First-principles data

According to r2SCAN molecular dynamics, one impact of a neutral 25 eV Ne atom on freestanding monolayer h-BN (incident along the normal, on a line that passes 0.71 Å from B at the top and 0.73 Å from N at the top, slab at 0 K, depths below the host's highest atom, negative above it) (remark: one trajectory, not a mean) has a distance from the projectile to its nearest atom (at 0.8 fs) of 3.01 Å, a distance from the projectile to its nearest atom (at 5 fs) of 2.38 Å, a distance from the projectile to its nearest atom (at 9.3 fs) of 1.79 Å, a distance from the projectile to its nearest atom (at 14.7 fs) of 1.26 Å, a distance from the projectile to its nearest atom (at 35.5 fs) of 2.37 Å and a distance from the projectile to its nearest atom (at 52.9 fs) of 3.14 Å. According to HSE06 on r2SCAN+rVV10 geometries, ZrO$_2$ with the tetragonal P42/nmc structure (clamped to the polar phase's (101) plane at +3% biaxial strain, in its own lowest orientation) (remark: the same calculation in r2SCAN+rVV10 missed its lab check; the tetragonal cell is distorted, and is tetragonal only on average) has an energy relative to the polar Pca21 film of -0.2 meV per formula unit. At the harmonic transition-state theory on optB88-vdW//rev-vdW-DF2 level, the reaction SiH2I2* → SiHI2* + H* on Si-terminated TaSi2(10-12) precovered with 7.9 CH3O per nm² (1.53 nm² cell) (remark: the same calculation in rev-vdW-DF2 missed its lab check on clean surfaces' barriers; the surface itself rearranges; the layer rearranges into a lower form than its reference; an adsorbed state may be short-lived; it may split as it lands; the layer has a lower arrangement that the search missed; counts from the reactant's rearranged layer; the top may be too high, as its layer is in a higher form than the reactant's; the search may have missed a lower arrangement of the layer; may include a further rebuilding of the surface) shows a log10 of the forward rate constant in s⁻¹ (200 °C) of -2.7, a log10 of the forward rate constant in s⁻¹ (300 °C) of 0.0 and a log10 of the forward rate constant in s⁻¹ (400 °C) of 1.8. According to DFT-r2SCAN, Ti-segregated Ru(0001)/TaN(0001) coincidence interface, with TaN in the WC prototype and N-terminated (one solute atom per 1.01 nm², matched at 16:13 surface cells, rotated by 13.9°, TaN strained by 2.2% and 2.2%) (remark: this method missed its lab check; an idealized interface, with no sites tried inside the TaN; the fracture surfaces are metastable) has a Rice-Wang change in the work of separation per solute atom (negative if embrittling) (solute on the TaN fracture surface) of -0.64 eV and a change in the work of separation per area (solute on the TaN fracture surface) of -0.10 J/m². At the r2SCAN-D4//ωB97X-D3(BJ) level, the gas-phase ion-pair formation e⁻ + Pd(NH2)(hfac) → Pd(NH2)⁺ + hfac⁻ + e⁻ (hfac: hexafluoroacetylacetonato) (remark: not checked against measurements) shows a thermochemical threshold energy at 0 K of 7.27 eV. At the LAK with a full core hole on r2SCAN geometries level, an O atom (neighbours Zn at 1.91 Å (which has 4 O), Zn at 1.94 Å (4 O), Zn at 1.97 Å (4 O), Zn at 2.01 Å (5 O)) in In-Ga-Zn oxide (amorphous, 1:3:2 metal atomic ratio) (defect-free, quenched sample 5, 1 eV broadening, energy scale calibrated to ZnO's measured peak) (remark: not checked against measurements; a learned potential made the glass) shows a peak cross-section of the O K-edge absorption (1st of 4 peaks) of 0.79 Mb, a peak cross-section of the O K-edge absorption (2nd of 4 peaks) of 0.92 Mb, a peak cross-section of the O K-edge absorption (3rd of 4 peaks) of 0.59 Mb and a peak cross-section of the O K-edge absorption (4th of 4 peaks) of 0.59 Mb. According to ωB97M-V//r2SCAN+rVV10, octafluorocyclobutane adsorbed on GaN(0001), with NH2 on three in four of the top Ga atoms and NH3 on the rest (coverage 0.95 per nm², intact) (remark: not checked against measurements; the slab has an unscreened polarization field) has an adsorption energy (negative if bound) of -0.39 eV. According to rev-vdW-DF2, the reaction (Cp)* → cyclo[CCHCHCHCH]* + H* on Ir(111) precovered with 3.9 N per nm² (1.03 nm² cell) has a C-H distance in the transition state (breaking bond) of 1.53 Å, a magnitude of the transition state's imaginary frequency (rigid slab) of 791 cm-1, a net Bader charge on the adsorbate in the transition state of -0.07 e and a zero-point correction to the forward barrier of -0.18 eV. According to rev-vdW-DF2, Al(CH3)3 adsorbed on Al/Ni-terminated NiAl(110) precovered with 3.0 Me-amd per nm² (1.64 nm² cell, Me-amd: N,N'-dimethylacetamidinate) (remark: this method missed its lab check on clean surfaces; the clean surface's cell may differ in width; it binds differently on the clean surface) has a change in adsorption energy from the clean surface (positive if weaker) of 0.47 eV. At the LC-ωPBE-D3(BJ)/SMD//B3LYP-D4 level, F⁻-mediated splitting of Si(SiH$_3$)$_2$(OH)-GeH$_3$ (SiGe model cluster) at its Si–Ge bond under aqueous conditions (3 further explicit waters, etchant at 1 mol/L, associative path) (remark: this method missed its lab check; the change with temperature is unreliable; a lower path may exist; ωB97M-V's barriers for Ge and SiGe are far above those from measured etch rates) shows a log10 of the Eyring rate per bond in s⁻¹ (80 °C, 1 mol/L of etchant) of 1.5. At the DFT-HSE06 level, the complex formed by a substitutional Ag impurity at the Zn site and an O monovacancy in ZnO (charge +2, spin 1/2, about Cs symmetry, nucleus: O with 3 Zn at 1.94 to 2.00 Å and 1 Ag at 2.04 Å, 2.04 Å from the atom with the most spin, mean of 2 alike) shows a principal ¹⁷O hyperfine value (smallest in size) of 4.20 MHz, a principal ¹⁷O hyperfine value (middle in size) of 4.77 MHz, a principal ¹⁷O hyperfine value (largest in size) of -64.2 MHz and a core-polarization part of the isotropic ¹⁷O hyperfine coupling of 19.5 MHz. At the r2SCAN on HSE06 geometries level, a substitutional Ga impurity at the P site in InP (charge +3, spin 1/2, about Cs symmetry, nucleus: P with 4 In at 2.56 to 2.59 Å, 3.21 Å from the atom with the most spin, mean of 2 alike) (remark: this charge is never the stable one; the isotropic part lacks core polarization) shows an isotropic ³¹P hyperfine coupling a of 133 MHz and an axial ³¹P hyperfine coupling b (A∥ = a + 2b) of 28.7 MHz. According to TASK on r2SCAN+rVV10 geometries, a ferroelectric Pca2_1 ZrO$_2$(111) film sandwiched between Ru(0001) electrodes under short-circuit conditions (6 cation planes thick, hcp Ru strained to fit the film, abrupt single-domain model, polarization counted from cubic fluorite, with 1/2 O removed and 1/2 F added for each outermost cation at its top interface, polarized away from the top interface) (remark: not checked against measurements) has a shift of the top interface's electron barrier from the stoichiometric interface's of -0.24 eV. At the DFT-HSE06 level, a Si vacancy near the interface in a HfO$_2$/SiO$_2$/Si(001) stack (4.4 Å into the Si from interface 1, the upper (001) face of Si against SiO2, at a site bonded to 4 Si) (remark: one site in one model; a nearby site is lower; a lower state of another sort isn't counted; a broken-symmetry spin state; this method missed its lab check) shows a transition level above valence band of Si (0/-1) of 0.60 eV, a transition level below conduction band of Si (0/-1) of 0.52 eV, a transition level above valence band of amorphous SiO2 (0/-1) of 4.57 eV, a transition level below conduction band of amorphous SiO2 (0/-1) of 2.91 eV, a transition level above valence band of amorphous HfO2 (0/-1) of 3.81 eV and a transition level below conduction band of amorphous HfO2 (0/-1) of 1.75 eV. At the ωB97X-D3(BJ) level, gaseous LaCl3(CO)⁻ (doublet, anion of: carbonyltrichlorolanthanum) shows a largest Cl-La-Cl angle of 115 degrees. According to PBEsol on r2SCAN geometries, an extra Rh atom in amorphous GeSe2 (charge -1, Fermi level at mid-gap, mean over cells' lowest sites) (remark: not checked against measurements; a learned potential made the glass; the guest binds to a flaw of the glass in some cells) has a solution energy (against bulk Rh) of -0.68 eV and a solution energy (against a free Rh atom) of -7.35 eV. According to r2SCAN on HSE06 geometries, the complex formed by a substitutional Li impurity at the Al site and a substitutional Sc impurity at the Al site in AlN (charge +1, spin 3/2, about Cs symmetry, nucleus: N with 3 Al at 1.91 to 1.94 Å and 1 Li at 2.11 Å, with the most spin) (remark: in a test radical the isotropic part was over 25% off the all-electron value) has an isotropic ¹⁴N hyperfine coupling a of 13.0 MHz and an axial ¹⁴N hyperfine coupling b (A∥ = a + 2b) of 10.5 MHz. At the rev-vdW-DF2 level, the band of the O-H stretch of OH bonded to Si (the higher in wavenumber of 2 such; one mode per cell) at the reacting site after the step O-SiMe3* + Si2Cl6 → O-Si(SiCl3)Cl2* + SiMe3Cl (earlier: SiMe3(NMe2) binds at O-H and loses NMe2 as HNMe2; SiCl3 = trichlorosilyl) on α-cristobalite SiO2(101) with 4.9 single silanols per nm² (1.6 nm² cell) (remark: the product may have lower forms) shows a mean length of the stretching bonds of 0.971 Å. According to DFT-r2SCAN, an O atom (bonded to 3 In; 3.07 Å from the defect) at an O vacancy (charge +2; the missing O was bonded to 3 In; nearest metals In at 2.3 Å, In at 2.4 Å, In at 3.3 Å, In at 3.4 Å and In at 4.0 Å) in amorphous-phase In$_2$O$_3$ (remark: such values missed their lab check; a learned potential made the glass; includes a lasting rearrangement of the glass) has a quadrupole coupling C_Q of ¹⁷O of 4.12 MHz and a field-gradient asymmetry η of 0.21. At the DFT-r2SCAN level, an O atom (bonded to 2 In and 2 Zn; 3.50 Å from the defect) at interstitial H (charge -1; as a hydroxyl; nearest metals Zn at 2.3 Å, Zn at 2.4 Å, In at 2.8 Å, Zn at 3.0 Å and In at 3.0 Å) in amorphous oxide of In and Zn in the atomic ratio 1:2 (remark: not checked against measurements; a learned potential made the glass; it may ionize in a larger cell; metals trap two of the electrons, and in HSE06 such forms are almost never as stable as charge +1; without the cell's charged background, about 0.2 eV higher per unit of positive charge; with the core hole its sign may differ) shows an initial-state O 1s binding-energy shift (relative to its element's mean in the defect-free film) of 0.29 eV and an initial-state O 1s binding-energy shift (relative to the same atom without the defect) of -0.03 eV. At the DFT-PBEsol level, the band of the symmetric Rh-F stretch of F bonded to three Rh (one mode per cell) at the reacting site before the step F* + H* → HF (earlier: HF dissociates at a bond to H) on pristine Rh(111) (1.0 nm² cell) shows a mean length of the stretching bonds of 2.219 Å. According to DFT-PBEsol, Ni at the (20$\bar{2}$1)[1$\bar{2}$10] symmetric tilt grain boundary of hcp Ru (one solute atom per 0.72 nm²) (remark: the same calculation in r2SCAN missed its lab check) has a segregation energy from a substitutional site in bulk Ru (negative if bound) (most stable site) of -0.43 eV. According to DFT-r2SCAN, a free-standing 1.17 nm thick (101) film of Ta$_2$Si (space group I4/mcm, #140) (18 atomic layers, both faces Ta-terminated and cut 0.34 Å above the next Si layer, 300 K, current along [010]) (remark: not checked against measurements) has a ballistic conductance per width (Fermi level shifted by -0.2 eV) of 4.62 G₀/nm, a ballistic conductance per width (Fermi level shifted by -0.1 eV) of 4.64 G₀/nm, a ballistic conductance per width (Fermi level shifted by +0.1 eV) of 3.77 G₀/nm and a ballistic conductance per width (Fermi level shifted by +0.2 eV) of 4.03 G₀/nm. At the TASK on r2SCAN geometries level, InAs (F-43m) with a substitutional tin concentration of 1.1×10²¹ cm⁻³ (6.25% of the arsenic sublattice) (periodic array of neutral dopants, at the undoped r2SCAN+rVV10 lattice, no spin-orbit coupling) (remark: not checked against measurements; the mass is rough, as the band is strongly mixed) shows a band velocity relative to the undoped band's (corrected for the array's band folding, at the Fermi surface) of 1.03. At the rev-vdW-DF2 with HSE06 band edges level, a substitutional Sb impurity at the Al site in ordered Ga$_{0.25}$Al$_{0.75}$P (space group P$\bar{4}$3m, #215) (an ordered alloy, with the pure elements as reservoirs) (remark: not checked against measurements) shows a formation energy with Fermi level in mid gap of 3.03 eV and a most stable charge with Fermi level in mid gap of 1 e. According to DFT-HSE06, the complex formed by a substitutional B impurity at the Si site and a substitutional vanadium impurity at the Si site in 4H-SiC (space group P6$_3$mc, #186) (in its lowest form at each charge) (remark: the pair may not be bound; not checked against measurements) has a transition level above the valence band top at a hydrostatic volume change of -1.5% (-1/-2) of 2.538 eV, a transition level above the valence band top at a hydrostatic volume change of +1.5% (-1/-2) of 2.416 eV, a transition level above the valence band top at -2% biaxial strain in the (001) plane (-1/-2) of 2.557 eV, a transition level above the valence band top at +2% biaxial strain in the (001) plane (-1/-2) of 2.230 eV, a transition level above the valence band top at -1% strain under uniaxial stress along [100] in the most favourable orientation (-1/-2) of 2.453 eV and a transition level above the valence band top at +1% strain under uniaxial stress along [100] in the most favourable orientation (-1/-2) of 2.419 eV. At the HSE06 ΔSCF on r2SCAN+rVV10 geometries level, a C atom (bonded to 3 H and C; one of 2 alike) of intact adsorbed acetylacetone (enol) on bare (101) surface of anatase TiO$_2$ (coverage 0.86 per nm²) shows a core-level C 1s binding energy (from the vacuum level of the adsorbate-free surface, calibrated to one measured line) of 290.91 eV. At the ωB97M-V/SMD//B3LYP-D4 level, the cleavage of the Al–N bond by H$_3$PO$_4$ in water for the Al(OH)$_2$(H$_2$O)-NH$_2$ cluster model of AlN (3 further explicit waters, etchant at 1 mol/L, a path on which the metal first binds the new group) (remark: this method missed its lab check; the metal has fewer neighbors than in many solids, so may react far more easily than its film; the metal may hold too few waters; ωB97M-V's barriers on metals are below measured ones) shows a gas-phase electronic part of the Gibbs energy barrier at 25 °C of 41.9 kJ/mol, a continuum solvation part of the Gibbs energy barrier at 25 °C of 21.7 kJ/mol, a zero-point part of the Gibbs energy barrier at 25 °C of -14.8 kJ/mol, a thermal enthalpy part of the Gibbs energy barrier at 25 °C of 1.8 kJ/mol and an entropic (-TΔS) part of the Gibbs energy barrier at 25 °C of -7.2 kJ/mol. At the rev-vdW-DF2 level, a 5-atom Mg cluster on hydroxylated monoclinic HfO2(-111), with 2.3 terminal OH and 2.3 bridging OH per nm² (lowest form found, unreacted with the surface) (remark: the same calculation in r2SCAN+rVV10 missed its lab check; may include a change of the surface itself) shows an energy to detach one atom as an isolated adatom of 0.12 eV. According to rev-vdW-DF2, an ordered monolayer of the sulfonic acid C18H38O3S (R-SO3H → RSO3* + ½ H2, R = octadecyl) on clean gold (111) surface (4.58 molecules per nm², 1 per cell) (remark: without the herringbone reconstruction) has a number of gauche bonds in the tails of 0 per cell, a mean number of bonds to the surface of 2 per molecule and a mean bond length from the molecule's O to the surface's Au of 2.30 Å. According to ωB97M-V/C-PCM//B3LYP-D4, the aqueous oxidation of the Si-Ge bond of SiH3-GeH3 (a cluster model of SiGe) by H2SO5 (3 further explicit waters, etchant at 1 mol/L, its parts already together, one-step oxidation) (remark: this method missed its lab check) has a Gibbs energy of the reactant complex relative to the separated reactants (25 °C) of 32.6 kJ/mol, a Gibbs energy of the transition state relative to the separated reactants (Si-O forms, Ge-O forms, Si-Ge breaks, O-O breaks and 2 H transfers, 25 °C) of 153.5 kJ/mol and a Gibbs energy of the product complex relative to the separated reactants (25 °C) of -416.4 kJ/mol. At the r2SCAN+rVV10 level, the reaction O-H* + O-AlH2(NEtMe2)* → (O)2AlH(NEtMe2)* + H2 (later ligand exchange; following O-H* + AlH3(NEtMe2) → O-AlH2(NEtMe2)* + H2; the grafted Al is bonded to one O and one OH of the surface) on α-Al$_2$O$_3$(0001) bearing 15.3 bridging OH per nm² (hydroxylated) (1.37 nm² cell) (remark: not checked against measurements; the product probably has a lower form) shows a reaction energy (to the separated products) of -0.31 eV, a reaction energy (to the adsorbed products, before desorption) of -0.40 eV and a desorption energy of the gaseous product of 0.09 eV.